First-principles data

NaCl-type strontium oxide, at 16 GPa
functional: GW (G₀W₀@LDA)
calculated electronic band gap: 5.24 eV
experiment: SrO (Fm-3m) at ambient pressure: band gap = 5.8 eV

beta-cristobalite silica (I4̄2d, #122)
functional: HSE06
a-axis lattice constant: 5.017 Å
c-axis lattice parameter: 7.326 Å
ρ_calc: 2.164 g/cm3
average distance from each atom to its closest neighbor: 1.610 Å
smallest first-neighbour distance of oxygen: 1.610 Å
distance from O to its farthest first-shell neighbor: 1.610 Å
experiment: a = 5.07, c = 7.17 Å (β-cristobalite); SiO2 (phase not stated): density = 2.65 g/cm³ (crystalline)

gold(I) chloride (AuCl) (I4₁/amd, #141), +3% biaxial strain in the (001) plane
functional: MACE-MPA-0 (machine-learned potential)
total energy per atom referenced to zero strain: 2.807 meV/atom
average in-plane stress (tensile positive): 0.525 GPa

Nb4C3N (P4/mmm)
functional: vdW-DF-cx
density of states within about 0.2 eV of the Fermi energy: 0.402 states/eV per atom

Sn2SSeTe2 (P3m1), +2% biaxial strain in the (0001) plane, other dimensions held
functional: rVV10
remark: doubtful: it relaxed to a cell whose proportions differ from the given one's by over 8%
lowest optical phonon frequency at Γ (imaginary shown as negative): 15.57 cm⁻¹

Mg2Nb2Zr (I4/mmm), on the lattice of Mg2Hf2Zr
functional: PET-OMAD-S (machine-learned potential)
lowest optical phonon frequency at Γ (imaginary shown as negative): 59.87 cm⁻¹

Au₂Cu₂InSn (I4mm, #107)
functional: vdW-DF2
E_f: -0.06 eV/atom

RbYIn₂I₆ (R3, #146)
functional: r2SCAN
remark: without LO-TO splitting
ω_max(Γ): 151 cm⁻¹